formula  space group  case  functional  remark  top zone-centre optical mode [cm⁻¹]
TiRuIrAl  F-43m  -  rev-vdW-DF2  without LO-TO splitting  324
ScRhPt2  P4/mmm  -1% uniaxial strain along [100]  hybrid DFT (HSE06)  without LO-TO splitting  245
WZn2Ga  P4/mmm  -  DFT-PBEsol  without LO-TO splitting  232
Cu4InSn  F-43m  -  PET-MAD-S 1.6 (machine-learned potential)  without LO-TO splitting  270